formula  space group  system  measured  theory  result
MgRh4Zn2Ge  P4/mmm, tetragonal  gallium substituting for zinc (GaZn) (site 2 of 2), on 1 of 8 sublattice sites  -  DFT (r2SCAN)  lattice constant a 4.249 angstrom; lattice parameter c 6.038 angstrom; average nearest-neighbor distance at the 8-coordinate dopant site 2.617 angstrom; volumetric strain based on volume per atom 0.045 %
ordered In0.5Ga0.5S0.75Se0.25  R3m, rhombohedral  -  -  r2SCAN+D3(BJ)  lattice constant a 3.774 angstrom; lattice parameter c 48.17 angstrom
Cu3NbS3Se  R3m, rhombohedral  arsenic substituting for selenium (AsSe), on 1 of 4 sublattice sites  -  DFT (r2SCAN)  lattice constant a 7.880 angstrom; lattice parameter c 9.431 angstrom; average nearest-neighbor distance at the 4-coordinate dopant site 2.449 angstrom; volumetric strain based on volume per atom 0.110 %
CoPt2Ge4  C2/m  -  -  DFT (r2SCAN)  lattice constant a 11.99 angstrom; lattice parameter b 3.385 angstrom; lattice parameter c 6.193 angstrom; calculated density 10.98 g/cm^3; nearest-neighbor distance averaged over all atoms 2.428 angstrom; β (conventional cell) 117.2 °
La3CrAl3Ge2  P-62m, hexagonal  -  -  DFT (r2SCAN)  lattice constant a 7.277 angstrom; lattice parameter c 4.479 angstrom; calculated density 5.618 g/cm^3; nearest-neighbor distance averaged over all atoms 2.873 angstrom; smallest interatomic separation 2.794 angstrom
ordered Mg0.5Zn0.5La2Ag  C2/m, monoclinic  -  -  DFT (r2SCAN)  lattice constant a 9.423 angstrom; lattice parameter b 5.439 angstrom; lattice parameter c 9.395 angstrom; calculated density 6.308 g/cm^3; nearest-neighbor distance averaged over all atoms 3.205 angstrom; mean interatomic distance between zinc and its 8 nearest neighbouring atoms 3.222 angstrom
wurtzite silicon carbide  -  -  a = 3.082, c = 5.039 Å (α, hexagonal)  DFT (r2SCAN)  lattice constant a 3.075 angstrom; lattice parameter c 5.048 angstrom
ZnW8N9  R3m  close pair  -  DFT (r2SCAN)  lattice constant a 8.581 angstrom; lattice parameter c 17.19 angstrom; minimum distance between the two zinc atoms 2.553 angstrom